Calculated properties

r2SCAN ΔSCF run on amorphous Ga-Zn oxide (Ga:Zn = 2:1), O atom (of those within 4 Å) whose 1s level changes most at an O vacancy holding one H (charge +1) (remark: not checked against measurements; a learned potential made the glass; some sites include a lasting rearrangement of the glass) finished: scatter (1σ) of the core-level O 1s binding-energy shift (over 25 sites) = 0.56 eV
PBEsol run on α-cristobalite SiO2(101) with 4.9 single silanols per nm², band of the Si-O stretch of OH bonded to Si (mixed with the motion of the slab's own bonds; the lower in wavenumber of 2 such; one mode per cell) at the reacting site after the step O-Hf(C5H5)(NMe2)2* → O-HfH(C5H5)(NMe2)* + MeN=CH2 (earlier: HfCp(NMe2)3 binds at O-H and loses NMe2 as HNMe2), 1.6 nm² cell (remark: such values missed their lab check in r2SCAN+rVV10; the product may have lower forms) finished: harmonic wavenumber = 897 cm-1
HSE06 run on interstitial O near the interface of Al2O3 on cation-terminated In0.5Ga0.5As(001), 6.0 Å into the In0.5Ga0.5As from interface 2, the lower cation-terminated (001) face of In0.5Ga0.5As against Al2O3, bonded to 1 As + 1 Ga + 1 In at charge +2, bonded to 2 Ga + 2 In at charge -2 (remark: one site in one model; shallow levels aren't counted; its depth differs with its charge) finished: stable charge with the Fermi level at the VBM of In0.5Ga0.5As = 2 e, stable charge with the Fermi level at the CBM of In0.5Ga0.5As = 0.00 e
harmonic transition-state theory on RPBE//rev-vdW-DF2 run on dissociation step *CHOH → *CH + *OH on the (100) facet of Rh finished: log10 of the forward rate constant in s⁻¹ (200 °C) = 6.0, log10 of the forward rate constant in s⁻¹ (300 °C) = 7.2, log10 of the forward rate constant in s⁻¹ (400 °C) = 8.0, log10 of the backward rate constant in s⁻¹ (300 °C, per site at unit coverages) = 0.2
PBEsol on HSE06 geometries run on theta-Al₂O₃, vacancy–Mg defect pair (Vac_Al–Mg_Al), charge -1, spin 3/2, on the Al site with 4 O at a mean 1.77 Å and the Al site with 6 O at a mean 1.93 Å, about Cs symmetry, nucleus: O with 3 Al at 1.93 to 1.97 Å, 8.94 Å from the atom with the most spin (remark: the ground state is unsure) finished: isotropic ¹⁷O hyperfine coupling a = -10.1 MHz, axial ¹⁷O hyperfine coupling b (A∥ = a + 2b) = -29.5 MHz, quadrupole coupling eQVzz/h of ¹⁷O = -8.84 MHz, net spin on the atom (in its Voronoi cell) = 0.585 electrons
LAK ΔSCF on r2SCAN geometries run on amorphous multicomponent oxide with In, Ga and Zn cations in a mole ratio of 1:1:2, Zn atom (neighbours O at 1.96, 1.98 and 2.03 Å; H at 1.73 Å; nearest metal Ga at 2.75 Å; 1.73 Å from the defect) at interstitial H (charge -1; as H on metal; nearest metals Zn at 1.7 Å, In at 2.0 Å, In at 2.8 Å, Zn at 3.1 Å and Ga at 3.4 Å) (remark: not checked against measurements; a learned potential made the glass; usually not the lowest form at this charge; without the cell's charged background, about 0.2 eV higher per unit of positive charge) finished: core-level Zn 2p binding-energy shift (relative to its element's mean in the defect-free film) = -0.12 eV
PBEsol on HSE06 geometries run on β-Si₃N₄, Si-site Bi (Bi_Si), charge -2, spin 1/2, about Cs symmetry, nucleus: N with 2 Si at 1.66 to 1.67 Å and 1 Bi at 2.39 Å, 2.39 Å from the atom with the most spin, mean of 2 alike finished: isotropic ¹⁴N hyperfine coupling a = 24.9 MHz, axial ¹⁴N hyperfine coupling b (A∥ = a + 2b) = 3.93 MHz, quadrupole coupling eQVzz/h of ¹⁴N = -1.81 MHz, net spin on the atom (in its Voronoi cell) = 0.094 electrons
r2SCAN+rVV10 run on monoclinic-phase HfO₂(1̄11) with no adsorbates, reaction WF6 → WF5* + F* (dissociative adsorption), 1.31 nm² cell finished: Bader charge of the reacting Hf atom at the transition state = 2.76 e, Bader charge of the reacting O atom at the transition state = -1.08 e, Bader charge of the reacting W atom at the transition state = 3.38 e, Bader charge of the reacting F atom at the transition state = -0.74 e
r2SCAN+rVV10 run on hexagonal La₂O₃(0001), initially bare, with 3.3 O per nm² each replaced by 2 F, reaction O(surface) + F2(g) → 2 F(surface) + 1/2 O2(g), 1.20 nm² cell (remark: not checked against measurements; a rebuilt layer, which a real surface needn't reach) finished: mean reaction energy (from zero up to this coverage) = -6.31 eV
PW6B95-D3(BJ)//ωB97X-D3(BJ) run on vapor-phase protonolysis (C5H5)Ru(CO)2Et + PH₃ → Ru(C₂H₅)(PH₂)(CO)₂ + CpH (remark: the same calculation in ωB97M-V missed its lab check on transition metals' reaction enthalpies) finished: reaction enthalpy at 298 K = 162.0 kJ/mol
rev-vdW-DF2 run on transition state for diffusion of S into the Si-terminated MnP-type RhSi(011) surface, axes b < a < c, 1.3 S atoms/nm², between its most stable site on the surface and that up to 2.15 Å deep (remark: rough, as the saddle is mainly a motion of other atoms; the saddle leads to a state with a displaced host atom) finished: vibrational frequency of S in the fixed host (lower of two modes across the path) = 350 cm⁻¹, vibrational frequency of S in the fixed host (higher of two modes across the path) = 395 cm⁻¹
HISS run on O vacancy plus F close to the interface between amorphous SiO₂ and β-phase Ga₂O₃(2̄01), 1.0 Å into the β-Ga2O3 from interface 1 (remark: one site in one model; not checked against measurements) finished: passivation reaction energy (negative if exothermic) exchanging atoms with F2 molecules (Fermi level at mid-gap of β-Ga2O3) = -5.20 eV, passivation reaction energy (negative if exothermic) from HF, releasing 1/2 H2 (Fermi level at mid-gap of β-Ga2O3) = -2.16 eV
r2SCAN+rVV10//rev-vdW-DF2 run on SiFN(CH₃)₂* → SiN(CH₃)₂* + F* on the Ni/Si-terminated NiSi(010) surface (lattice parameters b < a < c) (remark: the same calculation in rev-vdW-DF2 missed its lab check) finished: activation barrier from the adsorbed reactant = 1.10 eV
ωB97M-V/SMD//B3LYP-D4 run on wet-chemical oxidation of the Si-H bond in SiF₃-H with an aqueous H₂SO₅ solution, 3 further explicit waters, etchant at 1 mol/L, its parts already together, multistep oxidation (remark: this method missed its lab check) finished: gas-phase electronic part of the Gibbs energy barrier at 25 °C = 81.0 kJ/mol, continuum solvation part of the Gibbs energy barrier at 25 °C = -26.6 kJ/mol, zero-point part of the Gibbs energy barrier at 25 °C = -1.4 kJ/mol, thermal enthalpy part of the Gibbs energy barrier at 25 °C = -0.2 kJ/mol, entropic (-TΔS) part of the Gibbs energy barrier at 25 °C = 50.7 kJ/mol
r2SCAN+rVV10 run on freestanding Hf₀.₅Zr₀.₅O₂ membrane with (111) faces and 6 cation layers, derived from the polar oIII polymorph (Pca2_1), polar axis c, Hf and Zr in alternate planes, with 1 × (OH⁻ added on the positive face and H⁺ added on the negative face), doped with 1 La for Hf and 1 interstitial H per 45 Å² cell, dopants in the outermost cation layer at the polarization's positive face (remark: not checked against measurements; sensitive to the arrangement of H) finished: change on doping in the vacuum-level step (polarization's positive face minus polarization's negative face) = -0.71 eV
r2SCAN on r2SCAN+rVV10 geometries run on Ru(0001) with 1 ML of H in fcc sites, intact adsorbed AlEt3, coverage 0.99 per nm² finished: work function with the adsorbate = 5.02 eV